NiHfSi₂ (No. 31) by HSE06 -> formation energy -0.60 eV atom⁻¹
CaGaSiN (P4/nmm) by HISS+SOC -> calculated band gap Eg 0.00 eV
RhAg₂CsCl₆ (No. 148) by PBEsol -> εs 6.4
SbNO (No. 145) by DD-RSH-CAM -> calculated Eg (direct) 3.134 eV
ordered CdGe₀.₅Si₀.₅N₂ (No. 82) by GW (G₀W₀@r²SCAN) -> calculated band gap Eg 2.58 eV
ScBa2TaO6 (Amm2) by PBEsol (remark: without LO-TO splitting) -> highest phonon wavenumber at q = 0 (without LO–TO splitting) 747 cm-1
MgRb₂SiS₄ (No. 121) by PBEsol -> second-order elastic constant C13 9.05 GPa, second-order elastic constant C33 96.57 GPa, second-order elastic constant C44 10.02 GPa, Voigt-Reuss-Hill Poisson ratio ν_VRH 0.281, longitudinal sound velocity vl (polycrystalline) 3.946 km s⁻¹, speed of sound (shear waves, polycrystal) 2.178 km s⁻¹
Mo₅NbZr₂ (No. 12) by HSE06 -> calculated band gap Eg 0.00 eV
AgPN₂ (No. 122) by HSE06 -> volume per atom 11.0 Å³/atom
Cu₃RhMg₄ (No. 123) by PET-MAD-S 1.6 (machine-learned potential) -> lowest zone-center optical phonon frequency (negative if imaginary) 46.04 cm-1
NbGaBa₂O₆ (No. 139), on the lattice of Sr2GaNbO6 by PBEsol -> lowest zone-center optical phonon frequency (negative if imaginary) 138.8 cm-1
GaCdAsO (No. 160) by HSE06 -> volume per atom 19.7 Å³/atom